1. H₄NF (P6₃mc, no. 186): PBE conduction-band effective mass 0.63 m0
2. ordered Ga₀.₇₅Al₀.₂₅As (I4̄2m, no. 121): PBEsol+D3 conduction-band effective mass 0.05 m0
3. IrLiCs₂C₆N₆ (Fm3̄m, no. 225), (001) in-plane biaxial strain of +1.2%: LDA conduction-band effective mass 1.46 m0
4. Al2AsSb (P3m1), +1% uniaxial strain along [0001]: PBE (remark: doubtful: the gap is so narrow that the bands may be inverted) conduction-band effective mass 0.08 m0
5. PbSi2C3 (Imm2), +0.8% uniaxial strain along [010]: PBE conduction-band effective mass 0.30 m0
6. YIn4N5 (I4/m): r2SCAN+rVV10 conduction-band effective mass 0.12 m0
7. Hf₂ScKO₆ (Amm2, no. 38): PBEsol (remark: doubtful) conduction-band effective mass 1.96 m0
8. Li₂N₂S₃O₃ (C2, no. 5), +2% uniaxial deformation along [100]: LDA (remark: doubtful) conduction-band effective mass 1.20 m0